{"formula": "rhombohedral Al2ScGaO6", "sg": "R3, rhombohedral", "case": "biaxial ε∥ = -0.75%, (0001) plane", "xc": "GLLB-SC", "calculated minimum direct band gap [eV]": 7.955}
{"formula": "rhombohedral HfCoO3", "sg": "R-3, rhombohedral", "xc": "PET-OMat-S (machine-learned potential)", "remark": "without LO-TO splitting", "highest optical phonon frequency at Γ [cm-1]": 636}
{"formula": "TaNb7N8", "sg": "Fmm2", "xc": "MACE-MPA-0 (machine-learned potential)", "GH [GPa]": 176.1, "VRH-averaged elastic modulus E [GPa]": 461.7, "Poisson's ratio from the Hill-averaged bulk and shear moduli": 0.311, "polycrystalline longitudinal sound velocity [km s⁻¹]": 8.460, "vt (polycrystal) [km s⁻¹]": 4.432, "ΘD (elastic) [K]": 665.2}
{"formula": "In2GaAlO6", "sg": "R3", "case": "+0.8% biaxial strain in the (0001) plane", "xc": "PBE", "volume [Å³ per atom]": 11.1}
{"formula": "rhombohedral CuTa", "sg": "R-3m, rhombohedral", "case": "+2.25% biaxial strain in (0001), no Poisson relaxation", "xc": "PBEsol", "density of states N(E) averaged over approximately EF ± 0.2 eV [states/eV per atom]": 0.767, "average electron speed at the Fermi level [10⁵ m/s]": 5.115, "average in-plane stress (tensile positive) [GPa]": 8.687}
{"formula": "rhombohedral ordered Hf0.4Zr0.4Ti0.2O2", "sg": "R-3m, rhombohedral", "xc": "AM05", "calculated minimum direct band gap [eV]": 2.113}
{"formula": "trigonal ordered Sn0.375Si0.125Ge0.5", "sg": "P3m1, trigonal", "xc": "r2SCAN+rVV10", "density of states N(E) averaged over approximately EF ± 0.2 eV [states/eV per atom]": 0.162}
{"formula": "tetragonal ordered Sc0.8In0.2N", "sg": "I4/mmm, tetragonal", "case": "biaxial ε∥ = -0.75%, (001) plane", "xc": "PBE", "E(ε) − E(0) [meV per atom]": 1.772, "average in-plane stress (tensile positive) [GPa]": -3.053}
{"formula": "14H-SiC", "sg": "P3m1, trigonal", "case": "+1.6% biaxial strain in (0001), no Poisson relaxation", "xc": "MACE-MPA-0 (machine-learned potential)", "E(ε) − E(0) [meV per atom]": 9.702, "average in-plane stress (tensile positive) [GPa]": 8.935}
{"formula": "La3In4Ge", "sg": "I4/mcm", "case": "-0.75% biaxial strain in the (110) plane", "xc": "PBEsol", "volume [Å³ per atom]": 27.2}
{"formula": "trigonal ordered Cd0.25Zn0.75S0.5Se0.5", "sg": "P3m1, trigonal", "case": "at 8 GPa", "xc": "HSE06@PBE", "calculated VBM–CBM gap [eV]": 1.87}
{"formula": "orthorhombic ordered Ge0.25Si0.75O2", "sg": "Immm, orthorhombic", "case": "strained +2.25% in shear between [010] and [100]", "xc": "rigid-ion Morse (force field)", "E(ε) − E(0) [meV per atom]": 2.387, "shearing stress [GPa]": 3.957}
{"formula": "BeGeCTe", "sg": "R3m", "xc": "LDA", "density of states N(E) averaged over approximately EF ± 0.2 eV [states/eV per atom]": 0.526, "average electron speed at the Fermi level [10⁵ m/s]": 7.170}
{"formula": "tetragonal ordered Ba0.5Sr0.5HfO3", "sg": "P4/mmm, tetragonal", "case": "biaxial ε∥ = -1.5%, (001) plane", "xc": "PBEsol", "remark": "doubtful", "E(ε) − E(0) [meV per atom]": 8.786}
{"formula": "orthorhombic MoGeSi", "sg": "Cmcm, orthorhombic", "case": "biaxial ε∥ = +2%, (010) plane", "xc": "LDA", "remark": "doubtful", "density of states N(E) averaged over approximately EF ± 0.2 eV [states/eV per atom]": 0.143}
{"formula": "monoclinic ordered Cd0.5Zn0.5WO4", "sg": "P2, monoclinic", "case": "biaxial ε∥ = +3%, (010) plane", "xc": "PET-OMat-S (machine-learned potential)", "E(ε) − E(0) [meV per atom]": 13.54, "average in-plane stress (tensile positive) [GPa]": 5.669}
{"formula": "rhombohedral AlCu3Ag", "sg": "R3m, rhombohedral", "xc": "LAK", "remark": "doubtful: it includes the strain energy of another functional's geometry", "formation enthalpy [eV per atom]": 0.03}
{"formula": "tetragonal Pd6TaSc", "sg": "P4/mmm, tetragonal", "case": "uniaxial strain ∥ [110]: +3%", "xc": "PBEsol", "remark": "doubtful", "density of states N(E) averaged over approximately EF ± 0.2 eV [states/eV per atom]": 0.253}
{"formula": "cubic BiTlCs2F6", "sg": "Fm-3m, cubic", "xc": "LDA", "hole effective mass (harmonic mean over directions) [m_0]": 0.316}
{"formula": "monoclinic ordered Cd0.5Hg0.5Te", "sg": "Cm, monoclinic", "case": "ordered, space group Cm, 56% unlike pairs", "xc": "r²SCAN", "energy difference ΔE with respect to the Cm arrangement having 39% dissimilar-atom pairs [meV per atom]": 0.949}
{"formula": "trigonal Pt3S2Se4", "sg": "P-3m1, trigonal", "case": "uniaxial strain ∥ [11-20]: +1.5%", "xc": "PBE+D3(BJ)", "calculated VBM–CBM gap [eV]": 0.00}
{"formula": "monoclinic Sn2Pb3S5", "sg": "C2/m, monoclinic", "case": "strained +3.38% in shear between [100] and [010]", "xc": "r²SCAN", "calculated minimum direct band gap [eV]": 0.160}
{"formula": "rhombohedral ordered Ge1.5Sn1.5N4", "sg": "R-3m, rhombohedral", "xc": "SevenNet-l3i5 (machine-learned potential)", "formation enthalpy [eV per atom]": 0.16}
{"formula": "trigonal ordered Ga0.5Al0.5Bi", "sg": "P3m1, trigonal", "case": "at the lattice parameters of GaAlSb2", "xc": "r²SCAN", "average distance from each atom to its closest neighbor [Å]": 2.663, "avg. NN distance at the Bi site (4 neighbors) [Å]": 2.666}